Simulation summary

Within r²SCAN+rVV10 on rescaled rev-vdW-DF2 geometries, substitutional Zr at a lattice site 5.2 Å below the ferromagnetic Ni(100) surface (remark: the same calculation in rev-vdW-DF2 missed its lab check on pure metals) is found to have a Zr-for-Ni substitutional energy E_subst (reference states: pure solid Zr, pure ferromagnetic solid Ni) of -0.50 eV.

A C atom (bonded to 2 H, N and C; C-N 1.46 Å, C-C 1.53 Å; one of 3 alike) of intact adsorbed Zr(NEtMe)4 on bare (0001) β-Si3N4 (coverage 0.67 per nm²) was studied in r²SCAN ΔSCF on r²SCAN+rVV10 geometries (remark: its lab check passed, but had no case like this; the surface is metastable, as it has a lower form; partly dissociated, with a bond stretched by over 18%), where its C 1s core ionization energy (relative to the vacuum level of the surface with no adsorbate, calibrated using one experimental peak) equals 291.35 eV.